## 1L-HfS2 on polar 1L-Ga2S3 (α-In2Se3 type), (1×1)/(1×1) cell, lattice mismatch taken up by the polar layer, its dipole and fourfold-coordinated side facing HfS2
optB86b-vdW results
remark: not checked against measurements; this method probably binds layers somewhat too strongly
interlayer binding energy: 20.85 meV/Å²

## ZrSSe (S-Zr-Se from the bottom) on ZrSe2 bilayer sliding from AbC AcB to AbC BaC stacking, anion positions in capital letters, lowest plane first, strained to remove the lattice mismatch
optB86b-vdW results
remark: not checked against measurements; sensitive to the choice of valence shells
interlayer binding energy (in AbC BaC stacking): 20.97 meV/Å²
sliding barrier (out of AbC BaC stacking): 12.48 meV per unit cell
sliding barrier per area (out of AbC BaC stacking): 1.033 meV/Å²
sliding barrier (out of AbC AcB stacking): 11.91 meV per unit cell
peak interlayer shear stress (out of AbC BaC stacking): 236 MPa

## bilayer of GaSe-type GaInS2 (S-Ga-In-S from the bottom) on SnS2 sliding from AbC AbbA to AbC BccB stacking, anion positions in capital letters, lowest plane first, strained to remove the lattice mismatch
optB86b-vdW results
remark: not checked against measurements; this method probably binds layers somewhat too strongly
interlayer binding energy (in AbC AbbA stacking): 19.55 meV/Å²
sliding barrier (out of AbC AbbA stacking): 19.11 meV per unit cell
sliding barrier per area (out of AbC AbbA stacking): 1.615 meV/Å²
sliding barrier (out of AbC BccB stacking): 15.74 meV per unit cell

## parallel bilayer of WSi2N4 sliding from AbBcBbA BcCaCcB to AbBcBbA CaAbAaC stacking, under -4% biaxial strain, stacking listed bottom to top, anions in uppercase
optB86b-vdW results
remark: not checked against measurements; this method probably binds layers somewhat too strongly
interlayer binding energy: 27.64 meV/Å²
sliding barrier: 8.51 meV per unit cell
sliding barrier per area: 1.261 meV/Å²

## HfSSe/HfSe2 heterobilayer (HfSSe on top, ordered S-Hf-Se from the bottom) under interlayer sliding from AbC AbC to AbC BcA stacking, anion positions in capital letters, lowest plane first, strained to remove the lattice mismatch
DFT (LDA) results
remark: not checked against measurements; rough, as the gap is nearly or fully closed; the LDA lacks long-range dispersion
interlayer binding energy (in AbC AbC stacking): 12.84 meV/Å²

## AbA CaC AbA BcB CaC AbA-stacked 6-layer WS2, stacking listed bottom to top, anions in uppercase
DFT (LDA) results
remark: not checked against measurements; the LDA lacks long-range dispersion
interlayer binding energy (per interface): 12.09 meV/Å²

## 6L MoS2 with AbA-BcB-CaC-AbA-CaC-BcB stacking, stacking listed bottom to top, anions in uppercase
rev-vdW-DF2 results
remark: not checked against measurements; this method probably binds layers somewhat too strongly
interlayer binding energy (per interface): 22.67 meV/Å²

## an antiparallel bilayer of GaSe-type AlS sliding from AbbA BaaB to AbbA CbbC stacking, sites lettered from the bottom, anions in capitals
r2SCAN+rVV10 results
remark: not checked against measurements
interlayer binding energy (in AbbA BaaB stacking): 14.67 meV/Å²
sliding barrier (out of AbbA BaaB stacking): 12.94 meV per unit cell
sliding barrier per area (out of AbbA BaaB stacking): 1.181 meV/Å²
sliding barrier (out of AbbA CbbC stacking): 9.14 meV per unit cell
peak interlayer shear stress (out of AbbA BaaB stacking): 269 MPa

## bilayer of α-In2Se3-type Ga2Te3 (fourfold side down) on α-In2Se3-type Ga2Te3 (fourfold side up) sliding from AcBbA BcCaB to AcBbA CaAbC stacking, stacking listed bottom to top, anions in uppercase
optB86b-vdW results
remark: not checked against measurements; rough, as the gap is nearly or fully closed; a layer's own planes slip at some shifts, so it may keep its form only by symmetry; sensitive to the choice of valence shells
interlayer binding energy: 19.05 meV/Å²

## ZrSSe/ZrS2 heterobilayer (ZrSSe on top, ordered Se-Zr-S from the bottom) under interlayer sliding from AbC AbC to AbC BcA stacking, anion positions in capital letters, lowest plane first, strained to remove the lattice mismatch
optB86b-vdW results
remark: not checked against measurements; sensitive to the choice of valence shells
interlayer binding energy (in AbC AbC stacking): 22.59 meV/Å²
sliding barrier (out of AbC AbC stacking): 33.18 meV per unit cell
sliding barrier per area (out of AbC AbC stacking): 2.829 meV/Å²
sliding barrier (out of AbC BcA stacking): 2.69 meV per unit cell
peak interlayer shear stress (out of AbC AbC stacking): 516 MPa

## an antiparallel bilayer of Bi2Se3 sliding from AbCaB CbAcB to AbCaB AcBaC stacking, sites lettered from the bottom, anions in capitals
rev-vdW-DF2 results
remark: not checked against measurements; sensitive to the choice of valence shells
interlayer binding energy: 19.14 meV/Å²
sliding barrier: 29.07 meV per unit cell
sliding barrier per area: 1.958 meV/Å²
peak interlayer shear stress: 419 MPa

## monolayer H-MoTe2 on a polar monolayer of α-In2Se3-type Ga2Te3, 2×2 on √3×√3 cells, rotated by 30°, the polar layer strained to fit, the polar layer's dipole away from H-MoTe2, which lies on its sixfold side
rev-vdW-DF2 results
remark: not checked against measurements; rough, as the gap is nearly or fully closed; sensitive to the choice of valence shells
interlayer binding energy: 17.20 meV/Å²
interlayer spacing between the facing atomic planes: 3.650 Å